First-principles data

Within RPBE on rescaled r²SCAN geometries, F at a vacancy trap site in Zr (P6₃/mmc) (F coordinated by 5 Zr, vacancy formation energy included, F referenced to gas-phase F₂) (remark: not checked against measurements) is found to have a solution energy (without zero-point energy) of -1.86 eV and a solution energy (with zero-point energy from r2SCAN) of -1.83 eV.
Ge substituting for Zr in ZrB₂ (P6/mmm) was studied in RPBE on r²SCAN geometries (remark: not checked against measurements; may not be converged with the cell's size), where its solution energy (against bulk Ge and bulk Zr) equals 5.99 eV.
Ge on Al's site in Mo3Al (Pm-3n) (rich limits set by the pure elements or spontaneous vacancies, ignoring other compounds) was studied in RPBE on r²SCAN geometries (remark: not checked against measurements), where its solution energy (Mo-rich, Ge from bulk Ge) equals -0.60 eV and its solution energy (Al-rich, Ge from bulk Ge) equals 0.32 eV.
Within HSE06 on r²SCAN geometries, interstitial Rh in amorphous MgAl₂O₄ (in charge state +1, EF = (E_VBM + E_CBM)/2, averaged over the most favourable site per cell) (remark: not checked against measurements; a learned potential made the glass) is found to have a solution energy (against a free Rh atom) of -2.11 eV.
Within r2SCAN meta-GGA, V on Mo's site in MoSi2 (I4/mmm) (remark: not checked against measurements; may not be converged with the cell's size) is found to have a solution energy (against bulk V and bulk Mo) of 0.13 eV.
interstitial Ir in amorphous In₂O₃ (in charge state -1, EF = (E_VBM + E_CBM)/2, averaged over the most favourable site per cell) was studied in HSE06 on r²SCAN geometries (remark: not checked against measurements; a learned potential made the glass; charge or spin leaves the guest in some cells; an electronic state is unsure), where its solution energy (against a free Ir atom) equals -3.43 eV.
interstitial Co in amorphous Nb₂O₅ (in charge state +2, EF = (E_VBM + E_CBM)/2, averaged over the most favourable site per cell) was studied in DD-PBE0 on r²SCAN geometries (remark: not checked against measurements; a learned potential made the glass), where its solution energy (against a free Co atom) equals -6.24 eV.
Interstitial I in RhSi (Pnma) (most stable site, I taken from HI with release of H2) was studied in PBEsol on rescaled r²SCAN geometries (remark: not checked against measurements; the lowest interstitial has a host atom off its site, which may take a high barrier to reach; the small cell strains the interstitial, raising its energy), where its solution energy (without zero-point energy) equals 5.91 eV and its solution energy (with zero-point energy from r2SCAN) equals 5.93 eV.
Within optB86b-vdW on r²SCAN geometries, Os substituting for Ti in Ti₅Si₃ (P6₃/mcm) (lowest of the nonequivalent sites, elemental-reference or zero-vacancy-energy bounds for the rich limits, equilibrium with other compounds disregarded) (remark: not checked against measurements) is found to have a solution energy (Ti-rich, Os from bulk Os) of 0.27 eV and a solution energy (Si-rich, Os from bulk Os) of -0.97 eV.
an extra tin atom in H-free silicon oxycarbide glass containing 9% C (q = 0, ensemble mean over amorphous models, lowest-energy site in each) was studied in HSE06 on r²SCAN geometries (remark: not checked against measurements; the glass is a bond-switching model), where its solution energy (against a free Sn atom) equals -1.85 eV.
Within optB86b-vdW on r²SCAN geometries, Fe on Ru's site in RuTi (Pm-3m) (remark: not checked against measurements) is found to have a solution energy (against bulk Fe and bulk Ru) of 0.70 eV.
an extra In atom in amorphous Ta50C25N25 (relaxed from the largest voids, mean over sites) was studied in r2SCAN meta-GGA (remark: not checked against measurements; a learned potential made the glass), where its solution energy (against bulk In) equals 2.44 eV.
Within r²SCAN+rVV10 on r²SCAN geometries, interstitial Ni in a-C:H (36 at.% H) (in charge state -1, EF = (E_VBM + E_CBM)/2, averaged over the most favourable site per cell) (remark: not checked against measurements; the glass is a bond-switching model) is found to have a solution energy (against bulk Ni) of 2.11 eV and a solution energy (against a free Ni atom) of -2.74 eV.
The V_N–C complex in Nb₂N (P3̄1m) (energetically preferred inequivalent N site, C surrounded by 6 Nb, with vacancy formation, μ(C) set by CH₄ giving off H₂, removed N relative to the element) was studied in r2SCAN meta-GGA (remark: not checked against measurements), where its solution energy (without zero-point energy) equals 2.43 eV and its solution energy (with zero-point energy) equals 1.88 eV.
Within r²SCAN+rVV10 on r²SCAN geometries, interstitial Co in amorphous LaAlO₃ (q = 0, ensemble mean over amorphous models, lowest-energy site in each) (remark: not checked against measurements; a learned potential made the glass) is found to have a solution energy (against bulk Co) of 2.28 eV and a solution energy (against a free Co atom) of -2.62 eV.
Nb substituting for Al in CuAl₂ (I4/mcm) (element-rich limits at μi = μi(pure element) or where a vacancy formation energy reaches zero, other compounds neglected) was studied in r2SCAN meta-GGA (remark: not checked against measurements), where its solution energy (Cu-rich, Nb from bulk Nb) equals -0.16 eV and its solution energy (Al-rich, Nb from bulk Nb) equals 0.08 eV.
A Br interstitial defect in Cu (Fm3̄m) (preferred site, Br chemical potential from Br₂(g)) was studied in RPBE on rescaled r²SCAN geometries (remark: not checked against measurements; the small cell strains the interstitial, raising its energy), where its solution energy (without zero-point energy) equals 5.08 eV and its solution energy (with zero-point energy from r2SCAN) equals 5.10 eV.
Within r2SCAN meta-GGA, interstitial Zr in amorphous HfO₂ (in charge state +4, EF = (E_VBM + E_CBM)/2, averaged over the most favourable site per cell) (remark: not checked against measurements; a learned potential made the glass) is found to have a solution energy (against bulk Zr) of -3.87 eV and a solution energy (against a free Zr atom) of -9.54 eV.
Cr substituting for Si in TiSi₂ (Fddd) was studied in r2SCAN meta-GGA (remark: not checked against measurements), where its solution energy (against bulk Cr and bulk Si) equals 1.81 eV.
A Cr interstitial defect in VN (P6̄m2) was studied in RPBE on r²SCAN geometries (remark: not checked against measurements), where its solution energy (against bulk Cr) equals 8.32 eV.
Vanadium substituting for Mo in Mo₂C (Pbcn) (element-rich limits at μi = μi(pure element) or where a vacancy formation energy reaches zero, other compounds neglected) was studied in RPBE on r²SCAN geometries (remark: not checked against measurements), where its solution energy (Mo-rich, V from bulk V) equals -0.65 eV and its solution energy (C-rich, V from bulk V) equals -0.92 eV.
Within r2SCAN meta-GGA, the V_Ru–I complex in RuSi (Pm3̄m) (8 Si and 6 Ru around the I atom, energy to form the vacancy counted, I2 gas as the I source, removed Ru placed in a pure Ru reservoir) (remark: not checked against measurements) is found to have a solution energy (without zero-point energy) of 9.61 eV and a solution energy (with zero-point energy) of 9.63 eV.
One Cl2 molecule in a-GeS₂ (deepest energy well in a single cell, centered 2.84 Å from the closest atom of the undisturbed matrix, with a closest contact of 2.61 Å between Cl and S) was studied in rev-vdW-DF2 on r²SCAN+rVV10 geometries (remark: not checked against measurements; a learned potential made the glass; for the intact gas, which may also react with the glass), where its solution energy (from the free gas, negative if bound) equals -0.51 eV.
Mn on a lattice site in Os (P6₃/mmc) was studied in RPBE on r²SCAN geometries (remark: not checked against measurements), where its solution energy (against bulk Mn) equals -0.11 eV.